Rb₂Na(CO₃)₂ [R3̄m, no. 166]
functional: DFT-r2SCAN
C 2p contribution to N(EF) in states per eV per C atom: 0.001
O 2p contribution to N(EF) in states per eV per O atom: 1.16

CaY3Cu4 [R-3m]
functional: DFT-r2SCAN
Ca 3d contribution to N(EF) in states per eV per Ca atom: 0.44
Y 4d contribution to N(EF) in states per eV per Y atom: 0.81
Cu 3d contribution to N(EF) in states per eV per Cu atom: 0.093